{"compound": "ZrTi2Pd5", "space_group": "Imm2", "method": "DFT-HSE06", "remark": "doubtful: it includes the strain energy of another functional's geometry", "energy of mixing from Ti3Pd5 and Zr3Pd5 in the P4/mmm structure [meV/atom]": 12.78}